Crystal & Theory & Remark & Result & experiment \\
\hline
Fm-3m Ac(111) on Pna21 BeSiN2(010) & r2SCAN+rVV10 with HSE06 band edges & this method failed a lab check: a barrier's change between two metals on one substrate & electron injection barrier 3.28 eV; hole injection barrier 3.22 eV & - \\
Hg0.3125Mg0.6875Te/CdTe on CdTe(001) & HSE06 with spin–orbit coupling & - & conduction band offset of CdTe with respect to Hg0.3125Mg0.6875Te -0.083 eV; valence band offset of Hg0.3125Mg0.6875Te with respect to CdTe -0.219 eV; calculated band gap E_g of Hg0.3125Mg0.6875Te 1.568 eV; calculated band gap E_g of CdTe 1.266 eV & - \\
fcc Pt (110) on monoclinic In2Ge2O7 (110) & r2SCAN+rVV10 & - & shortest distance across the interface 2.10 angstrom; dipole-induced potential shift at the interface -0.16 eV & - \\
cubic Si (110) on a tetragonal CuAlS2 (110) substrate, lattice match 2 & r2SCAN+rVV10 & not checked against measurements & valence band offset of Si with respect to CuAlS2 0.86 eV; conduction band offset of Si with respect to CuAlS2 -0.64 eV & - \\
tetragonal Zr3Si (110) on α-W (110) & r2SCAN+rVV10 & - & separation work 4.69 J/m2; shortest distance across the interface 2.45 angstrom; work function difference (Zr3Si minus W) -1.39 eV & - \\
ZnO (000-1) contacted by YCu2 & r2SCAN with HSE06 band edges & this method failed its lab check & electron injection barrier -0.40 eV; hole injection barrier 2.90 eV & - \\
tetragonal SrTiN2 (001) with an orthorhombic Ru2Si (001) overlayer & r2SCAN+rVV10 with HSE06 band edges & this method failed a lab check: a barrier's change between two metals on one substrate & electron injection barrier 0.15 eV; hole injection barrier 1.77 eV & - \\
CaSnO3/K0.5Ag0.5SbO3 on SrTiO3(001) & a dielectric-dependent hybrid with spin–orbit coupling & this method failed a lab check: barrier for electrons & conduction band offset of K0.5Ag0.5SbO3 with respect to CaSnO3 -2.817 eV & - \\
cubic CoSi (100) on tetragonal InGaAs2 (100) [zincblende (110)] & r2SCAN+rVV10 & - & shortest distance across the interface 2.34 angstrom; dipole-induced potential shift at the interface 0.05 eV & - \\
P-4m2 AlInP2(112) [zincblende (110)] on I-42d CuAlSe2(110), fit 2 & r2SCAN+rVV10 with dielectric-dependent hybrid r2SCAN band edges & not checked against measurements & valence band offset of AlInP2 with respect to CuAlSe2 0.02 eV; conduction band offset of AlInP2 with respect to CuAlSe2 -0.17 eV & - \\
Ga2AsP (110) contacted by Cu & DFT (r2SCAN) & - & γ_int 1.10 J/m2 & - \\
rhombohedral LaAlO3 (10-14) (distorted by relaxation) on bcc Mo (110) & r2SCAN+rVV10 & this method missed its lab check & bulk static dielectric constant of the film material along the film normal 26.4; optical dielectric constant of the film's bulk crystal along the film normal 4.42 & - \\
cubic SrF2 (111) on cubic BeSe (110) & r2SCAN+rVV10 & - & separation work 0.92 J/m2; shortest distance across the interface 1.53 angstrom; dipole-induced potential shift at the interface -1.87 eV & - \\
Cu (001) deposited on BaO-terminated BaZrO3 (001) & r2SCAN+rVV10 with HSE06 band edges & - & electron injection barrier 1.40 eV & - \\
Pnnm Pd2B(110) on R3m InSe(0001) & r2SCAN+rVV10 & - & shortest distance across the interface 2.56 angstrom; dipole-induced potential shift at the interface -0.03 eV & - \\
crystalline Mo3W–a-ZrO2 interface, with 7 O/nm² at the interface & r2SCAN with HSE06 band edges & a learned potential made the glass; doubtful & hole injection barrier 3.644 eV & - \\
LaInO3/BaSnO3 on LaInO3(001) & a dielectric-dependent hybrid with spin–orbit coupling & this method failed a lab check: barrier for electrons & conduction band offset of BaSnO3 with respect to LaInO3 -2.290 eV & the interface of BaSnO3 with LaInO3 (perovskite): conduction band offset = 1.6 eV (in size, approximate) \\
trigonal PtSe2 (0001) on cubic PbS (111) & r2SCAN+rVV10 & this method failed a lab check: work of separation & separation work 0.25 J/m2 & - \\
Ni(111) on MgCO3(10−14) (calcite structure) & r2SCAN+rVV10 with HSE06 band edges & - & electron injection barrier 2.79 eV & - \\
Si (110) contacted by PdSn4 & r2SCAN with HSE06 band edges & this method failed its lab check & electron injection barrier 0.73 eV; hole injection barrier 0.39 eV & - \\
SiO2(amorphous)/HfO2(largely crystalline) with a layer of MgO_x containing 10.9×10¹⁴ cations/cm² & r2SCAN with HSE06's opening & a learned potential made the glass; this method failed its lab check & calculated bandgap (slab calculation) 4.799 eV & - \\
GaN/a-Ti0.7Al0.3O1.35N0.34 interface & r2SCAN with hybrid band edges & a learned potential made the glass & valence band offset (barrier for holes from GaN into Ti0.7Al0.3O1.35N0.34) 0.05 eV & - \\
PbZr0.25Ge0.75O3/PbTiO3 on PbTiO3(001) & a dielectric-dependent hybrid with spin–orbit coupling & - & valence band offset of PbZr0.25Ge0.75O3 with respect to PbTiO3 -0.355 eV; calculated band gap E_g of PbZr0.25Ge0.75O3 3.226 eV; calculated band gap E_g of PbTiO3 2.467 eV & - \\
R-3m KHoS2(10-11) on I-42d AgAlS2(110) & r2SCAN+rVV10 with HSE06 band edges & 4f levels left out & valence band offset of KHoS2 with respect to AgAlS2 -0.27 eV; conduction band offset of KHoS2 with respect to AgAlS2 -0.28 eV & - \\
Ag(001) on Ti-ended TiB2(0001) (aluminium diboride structure) & r2SCAN+rVV10 & - & ideal work of separation (W_sep) 3.16 J/m2; adhesion energy W_ad (capped at twice the metal's surface energy) 2.59 J/m2; contact angle 0 deg; interface spacing 2.28 angstrom & - \\
P63mc AlN(10-10) on I41/a BaAu2O4(100) & r2SCAN+rVV10 & - & separation work 2.54 J/m2; shortest distance across the interface 1.72 angstrom; dipole-induced potential shift at the interface -0.63 eV & - \\
Be–a-HfO2 interface & r2SCAN with HSE06 band edges & a learned potential made the glass; doubtful & hole injection barrier 4.365 eV & - \\
cubic Ir (111) on cubic Nb3Al2C (110) & r2SCAN+rVV10 & - & separation work 4.94 J/m2; shortest distance across the interface 2.39 angstrom; work function difference (Ir minus Nb3Al2C) 1.61 eV & - \\
largely disordered Mg–a-HfSiO4 interface, with 4.5 O/nm² at the interface & r2SCAN with HSE06 band edges & a learned potential made the glass; doubtful & hole injection barrier 5.068 eV & - \\
TiSi2 (001) [Fddd] on rhombohedral CaGa2As2 (10-14) & r2SCAN+rVV10 & this method failed a lab check: work of separation & separation work 1.37 J/m2 & - \\
hexagonal Ti (10-10) on enargite-type Cu3PSe4 (010) & r2SCAN+rVV10 & - & shortest distance across the interface 2.36 angstrom; dipole-induced potential shift at the interface -0.89 eV & - \\
Au (001) deposited on corundum-type Al2O3 (0001) & r2SCAN+rVV10 & this method failed a lab check: a work of adhesion's change between two substrates & ideal work of separation (W_sep) 0.98 J/m2; adhesion energy W_ad (capped at twice the metal's surface energy) 0.98 J/m2; contact angle 107 deg & Au on Al2O3: work of adhesion = 0.53 J/m² (polycrystal, sintered at 1000 C in air) \\